Within r2SCAN+rVV10, the reaction O-H* + AlMe3 → O-AlMe2* + CH4 (first ligand exchange) on hydroxylated monoclinic HfO2(001), with 7.6 bridging OH per nm² (1.06 nm² cell) is found to have a μ_after − μ_before for the surface in this step (per cell, outward component, without any gaseous product) of -0.37 e Å. monolayer GaSe-type AlS on a polar monolayer of CuInP2S6 (√3×√3 on 1×1 cells, rotated by 30°, the polar layer strained to fit, the polar layer's dipole towards GaSe-type AlS, which lies on its side with the Cu) was studied in HSE06 on r2SCAN+rVV10 geometries (remark: not checked against measurements), where its valence band maximum relative to the vacuum above (at K in the supercell's folded zone) equals -6.528 eV, its layer 1 contribution to the VBM (layers counted from the bottom) equals 100 %, its layer 2 contribution to the VBM (layers counted from the bottom) equals 0.00 %, its conduction band minimum relative to the vacuum above (at M in the supercell's folded zone) equals -3.933 eV, its CBM weight on layer 1 from the bottom equals 3 % and its CBM weight on layer 2 from the bottom equals 97 %.